Computed values

Task: estimate the DFT-r2SCAN result for wurtzite beryllium telluride(10-10) (top layer BeTe, then BeTe, from the bulk band edges).
Answer: VBM depth below vacuum 5.3 eV

Task: estimate the DFT-r2SCAN result for rhombohedral Mn2AlCr3Se8(01-12) [R-3m, rhombohedral] (top layer a half layer of Mn, then 2 Se and 2 Cr, from the bulk band edges).
Answer: VBM depth below vacuum 5.7 eV

Task: estimate the DFT-HSE06 result for monoclinic SrAg2NiF6(001) [P21/c, monoclinic] (top layer 2 F, then SrNi, from the bulk band edges).
Answer: VBM depth below vacuum 6.8 eV

Task: estimate the DFT-HSE06 result for the (001) surface of InAl3N4 [Cm] (ending in Al over N and N, from the bulk band edges).
Answer: VBM depth below vacuum 5.9 eV

Task: estimate the DFT-r2SCAN result for 33R-silicon carbide(11-20) (top layer SiC, then SiC, from the bulk band edges).
Answer: VBM depth below vacuum 6.1 eV
In experiments on SiC (cubic, F-43m), the ionisation energy is 7 eV (photoemission threshold).

Task: estimate the DFT-r2SCAN result for monoclinic SrSnSiS4(011) [P21/m, monoclinic] (top layer SnS2, then SrS, from the bulk band edges).
Answer: VBM depth below vacuum 5.8 eV

Task: estimate the DFT-HSE06 result for the (10-1) surface of Ba2InSn [P21/m] (ending in 2 Ba over InSn, from the bulk band edges).
Answer: VBM depth below vacuum 2.3 eV

Task: estimate the DFT-r2SCAN result for the (102) face of tetragonal Egyptian blue (CaCuSi4O10) [P4/ncc, tetragonal] (top layer O, then O and Cu, from the bulk band edges).
Answer: VBM depth below vacuum 6.5 eV